Computed values

orthorhombic Rb2Pt3S4 (space group Fmmm, orthorhombic) | GW (G0W0@PBE) | calculated E_g^dir 2.483 eV
CaAg2Al (space group P63/mmc) | PET-OMAD-S (machine-learned potential) | second-order elastic constant C44 27.94 GPa | ν_H 0.299 | aggregate compressional wave velocity V_P 4.024 km/s | polycrystalline transverse sound velocity 2.154 km/s | elastic-constant Debye temperature T_D 261.2 K
cubic BeZn3S4 (space group P-43m, cubic) | LDA | cell volume per atom 17.3 Å³ per atom
tetragonal AgRu (space group P4/mmm, tetragonal) | PET-OMat-S (machine-learned potential) | formation energy from the elements 0.66 eV per atom
Ta2TiSiC4 (space group P3m1) | optB86b-vdW | formation energy from the elements -0.07 eV per atom
trigonal Mg3Cd2ZnSe6 (space group P3m1, trigonal) | SG4 | elastic-constant Debye temperature T_D 206.0 K
rhombohedral In3GaAl3Sb7 (space group R3m, rhombohedral) | r2SCAN (remark: doubtful: the gap is so narrow that the bands may be inverted) | hole effective mass (harmonic mean over directions) 0.101 m_e
triclinic C5H10N10S2 (space group P-1, triclinic) | TASK (remark: doubtful) | CBM effective mass 3.53 m_e
2H delafossite cuprous aluminate, +1.6% [11-20] uniaxial strain | mTASK | CBM effective mass 0.72 m_e
rhombohedral La4NiAg2Ga (space group R-3m, rhombohedral), in the unit cell of La4AuAg2Ga | PBEsol | calculated E_g 0.00 eV
tetragonal MnFeS2 (space group P-4m2, tetragonal), ε_biax = -1% in the (001) plane | PBEsol+DMFT (remark: not the ground state) | calculated E_g 0.00 eV
tetragonal Zr3Pt4As4 (space group I-42m, tetragonal) | PBEsol | hole effective mass (harmonic mean over directions) 0.250 m_e | polycrystalline shear modulus in the Voigt-Reuss-Hill approximation 42.51 GPa | Hill-averaged Young's modulus 114.8 GPa | second-order elastic constant C11 167.0 GPa | second-order elastic constant C12 109.4 GPa